orthorhombic SrAg2GeS4 in I222
functional: HSE06 with spin-orbit coupling where it matters, at 300 K
density-of-states mass of the electrons in HSE06: 0.27 mₑ

monoclinic Li2SnO3
functional: G0W0 from r2SCAN
calculated excess of the least direct gap over the band gap by G0W0, before the exciton: 0.12 eV

monoclinic Tl3S2(0 0 1) surface in Pm
functional: r2SCAN+rVV10
surface energy: 0.32 J/m²

orthorhombic InAlN2 in Pna2_1
functional: r²SCAN
static dielectric constant: 10.2